Calculated properties

We ran PBEsol ΔSCF on r2SCAN+rVV10 geometries on a surface Ru atom (bonded to 9 Ru, and to W of the adsorbate; 0.1 Å below the adsorbate-free surface's top heavy atom) beside intact adsorbed WF6 on bare Ru(0001) slab (adsorbed at a surface density of 0.99 × 10¹⁴ per cm²) (remark: its lab check passed, but had no case like this) and found that its Ru 3d5/2 binding energy (referenced to the Fermi level, calibrated to one measured line) is 279.55 eV and its ΔE_B(Ru 3d5/2) relative to the substrate line is -0.44 eV.